Simulation summary

formula  space group  case  functional  remark  ionisation energy [eV]  experiment
ordered Hf0.5Zr0.5O2  P2_1/m  (0 1 0)-oriented surface, 3.6-Å-thick slab  PBEsol  -  6.28  -
beta-InSe  P63/mmc  sheet, 1 layer  WC  -  6.07  -
1T-SnSe2  P-3m1  sheet, 3 layers  r2SCAN+rVV10  -  6.25  -
zinc-blende GaP  F-43m  (110) surface, 11.5 Å film  PBE+D4  -  5.32  ionisation energy = 5.98 eV (single crystal, (110) face, 1x1 surface)
Bi2Te3  R-3m  freestanding sheet, 2-layer slab  HSE06+D3(BJ)  -  5.20  Bi2Te3 (R-3m): ionisation energy = 5.3 eV (photoemission threshold)
PtKCsCl3Br3  R3m  (11-20)-oriented surface, 7.5-Å-thick slab  PBEsol  -  6.48  -
Mo2ZrO8  P-3m1  freestanding sheet, 1 monolayer  PBE+D3(BJ)  -  8.81  -
2H-SiC  -  (10-10)-oriented surface, H-terminated 13.3 Å slab  HSE06@PBE  -  5.55  -
Si5C  P3m1  (11-20) surface, 3.6 Å film  PBEsol  -  4.94  -
Al6As4SbP  Cm  (010) surface, 6.1 Å film  PBEsol+D3(BJ)  -  5.14  -
V2ZrO6H2  P-3m1  freestanding sheet, 1 monolayer  PBEsol  -  7.81  -
WSTe  R3m  freestanding sheet, 2-layer slab  PBE+D3(BJ)  doubtful  5.70  -
fluorite-type BaF2  -  (1 1 1)-oriented surface, 14.5-Å-thick slab  WC  -  6.95  -
NbYO4  P2/c  (0 0 1)-oriented surface, 7.9-Å-thick slab  AM05  -  6.92  -
Pb2O3  P21/c  (010) surface, 11.5 Å film  WC  -  5.11  -
WSSe  Pm  freestanding sheet, 4-layer slab  HSE06  doubtful  4.61  -